First-principles data

r2SCAN run on amorphous In-Ga-Zn oxide (In:Ga:Zn = 1:3:2), O atom (bonded to 1 In and 2 Ga; 1.66 Å from the defect) at interstitial H (charge +1; as a hydroxyl; nearest metals Ga at 2.4 Å, Ga at 2.5 Å, Ga at 2.5 Å, Ga at 2.7 Å and In at 3.2 Å) (remark: not checked against measurements; a learned potential made the glass; without the cell's charged background, about 0.2 eV higher per unit of positive charge; with the core hole its sign may differ) finished: initial-state O 1s binding-energy shift (relative to its element's mean in the defect-free film) = 0.51 eV, initial-state O 1s binding-energy shift (relative to the same atom without the defect) = 0.39 eV
r2SCAN run on amorphous InGaZnO4 of low density (5.53 g/cm³), O atom (bonded to 1 In, 1 Ga and 1 Zn; 3.05 Å from the defect) at interstitial H (charge -1; as H on metal; nearest metals In at 1.9 Å, In at 2.3 Å, Ga at 3.2 Å, In at 3.2 Å and In at 3.3 Å) (remark: not checked against measurements; a learned potential made the glass; usually not the lowest form at this charge; without the cell's charged background, about 0.2 eV higher per unit of positive charge; with the core hole its sign may differ) finished: initial-state O 1s binding-energy shift (relative to its element's mean in the defect-free film) = -0.04 eV, initial-state O 1s binding-energy shift (relative to the same atom without the defect) = -0.01 eV